MVS run on Zr2AuB2 (zirconium gold boride) (Cmmm, orthorhombic) finished: density of states within about 0.2 eV of the Fermi energy = 0.485 states/eV per atom
DFT (r2SCAN) run on intermetallic Ti4CuZn, (110)-oriented film, ~10 Å thick, outermost Cu replaced by Au finished: density of states within about 0.2 eV of the Fermi energy = 0.697 states/eV per atom, spin polarization around the Fermi energy = 11.32 %, largest on-site spin moment = 1.115 μ_B
hybrid DFT (HSE06) run on intermetallic Pd2AuAg2In2 (C2/m, monoclinic) finished: density of states within about 0.2 eV of the Fermi energy = 0.258 states/eV per atom
DFT-PBEsol run on Zr3AlN, (110) film, about 10 Å thick finished: density of states within about 0.2 eV of the Fermi energy = 0.891 states/eV per atom
DFT (LDA) run on intermetallic Ta2Mo (110) (I4/mmm, tetragonal), film thickness 4.5 Å (remark: doubtful) finished: density of states within about 0.2 eV of the Fermi energy = 1.318 states/eV per atom
DFT (r2SCAN) run on SmH2 (Fm-3m) finished: density of states within about 0.2 eV of the Fermi energy = 1.730 states/eV per atom, mean magnitude of the group velocity on the Fermi surface = 0.448 10⁵ m/s, spin polarization around the Fermi energy = 95.71 %, largest on-site spin moment = 5.452 μ_B
vdW-DF2 run on MgSc2Pd4Sn (R-3m), (11-20) surface, 4.6 Å film (remark: doubtful) finished: density of states within about 0.2 eV of the Fermi energy = 0.602 states/eV per atom
DFT-PBEsol run on intermetallic YScIrNi (110) (F-43m, cubic), film thickness 6.9 Å (remark: doubtful) finished: density of states within about 0.2 eV of the Fermi energy = 0.775 states/eV per atom
r2SCAN+D3(BJ)-ATM run on Ti4SiC2S (P-6m2) finished: density of states within about 0.2 eV of the Fermi energy = 0.355 states/eV per atom
DFT (LDA) run on HfZrBiSb (hafnium zirconium bismuth antimonide) (P-3m1, trigonal), (11-20) face, film thickness 4.1 Å finished: density of states within about 0.2 eV of the Fermi energy = 0.735 states/eV per atom
DFT (LDA) run on intermetallic Hf3Zr2Mn (Cmmm, orthorhombic) finished: density of states within about 0.2 eV of the Fermi energy = 0.692 states/eV per atom
HISS run on FeZn2 (Cmcm) finished: density of states within about 0.2 eV of the Fermi energy = 0.263 states/eV per atom, spin polarization around the Fermi energy = -15.45 %, largest on-site spin moment = 2.960 μ_B
DFT (LDA) run on intermetallic ZrTiPd (P4/nmm, tetragonal) finished: density of states within about 0.2 eV of the Fermi energy = 0.881 states/eV per atom
DFT-PBEsol run on intermetallic BaCuSn3 (I4mm, tetragonal) finished: density of states within about 0.2 eV of the Fermi energy = 0.273 states/eV per atom
optPBE-vdW run on intermetallic V3Mn2Co (110) (P4/mmm, tetragonal), film thickness 4.0 Å finished: density of states within about 0.2 eV of the Fermi energy = 1.049 states/eV per atom, largest on-site spin moment = 0.000 μ_B
r2SCAN+rVV10 run on NbW (Cmmm) finished: density of states within about 0.2 eV of the Fermi energy = 0.645 states/eV per atom, mean magnitude of the group velocity on the Fermi surface = 7.291 10⁵ m/s
DFT (r2SCAN) run on NbMoN (niobium molybdenum nitride) (P4/nmm, tetragonal), (100) face, film thickness 12.3 Å finished: density of states within about 0.2 eV of the Fermi energy = 0.477 states/eV per atom
r2SCAN-L run on intermetallic SrZn (Pnma, orthorhombic) finished: density of states within about 0.2 eV of the Fermi energy = 0.860 states/eV per atom
DFT (LDA) run on intermetallic Co3AgCu3 (11-20) (R3m, rhombohedral), film thickness 3.8 Å finished: density of states within about 0.2 eV of the Fermi energy = 0.891 states/eV per atom, largest on-site spin moment = 1.898 μ_B
DFT (LDA) run on Co2CaBP (100) (I4mm, tetragonal), film thickness 3.6 Å finished: density of states within about 0.2 eV of the Fermi energy = 1.097 states/eV per atom
r2SCAN+SOC run on intermetallic ScZrRuIr (110) (F-43m, cubic), film thickness 6.8 Å (remark: doubtful) finished: density of states within about 0.2 eV of the Fermi energy = 0.773 states/eV per atom
hybrid DFT (HSE06) run on Sr3Cu2Ge3 (Cmcm), (001) surface, 7.9 Å film finished: density of states within about 0.2 eV of the Fermi energy = 0.710 states/eV per atom
vdW-DF3-opt2 run on intermetallic La2NiAu2 (010) (C2/m, monoclinic), film thickness 8.0 Å finished: density of states within about 0.2 eV of the Fermi energy = 0.699 states/eV per atom
PBEsol+SOC run on monoclinic wolframite-type copper tungstate (010) (P2/c, monoclinic), film thickness 5.5 Å (remark: not the ground state) finished: density of states within about 0.2 eV of the Fermi energy = 0.295 states/eV per atom, largest on-site spin moment = 0.540 μ_B, largest absolute orbital contribution to an atom's magnetic moment = 0.064 μ_B
DFT-PBEsol run on intermetallic Mg2YPd4Al (R-3m, rhombohedral) finished: density of states within about 0.2 eV of the Fermi energy = 0.407 states/eV per atom
DFT-PBEsol run on LaYNi2Ge4 (lanthanum yttrium nickel germanide) (Amm2, orthorhombic), (110) face, film thickness 4.4 Å finished: density of states within about 0.2 eV of the Fermi energy = 0.635 states/eV per atom
hybrid DFT (HSE06) run on intermetallic TaIr, (101)-oriented film, ≈11-Å-thick layer, film plane {210} in the underlying cubic frame finished: density of states within about 0.2 eV of the Fermi energy = 0.642 states/eV per atom
HISS+SOC run on intermetallic TaAu2Cu, (110)-oriented film, ~8 Å thick, outermost Au replaced by Ag finished: density of states within about 0.2 eV of the Fermi energy = 0.522 states/eV per atom
DFT (LDA) run on L21 GaRu2V (110), film thickness 8.4 Å finished: density of states within about 0.2 eV of the Fermi energy = 0.703 states/eV per atom
hybrid DFT (HSE06) run on tin telluride (SnTe) (P63/mmc, hexagonal), (11-20) face, film thickness 10.8 Å finished: density of states within about 0.2 eV of the Fermi energy = 0.127 states/eV per atom
r2SCAN+SOC run on YTaGe (P4/nmm), (100) surface, 10.0 Å film finished: density of states within about 0.2 eV of the Fermi energy = 0.807 states/eV per atom
DFT (LDA) run on intermetallic Sc2Pd3Au4 (C2/m, monoclinic) finished: density of states within about 0.2 eV of the Fermi energy = 0.510 states/eV per atom